DFT results

At the HSE06 on r2SCAN geometries level, a Zn atom (bonded to 4 O; 3.53 Å from the defect) at interstitial H (charge -1; as H on metal; nearest metals In at 1.9 Å, In at 2.0 Å, In at 2.6 Å, In at 3.2 Å and In at 3.5 Å) in amorphous indium zinc oxide with an atomic In:Zn ratio of 1:1 (remark: such values missed their lab check; a learned potential made the glass; usually not the lowest form at this charge) shows a nuclear quadrupole coupling constant C_Q of ⁶⁷Zn of 18.3 MHz.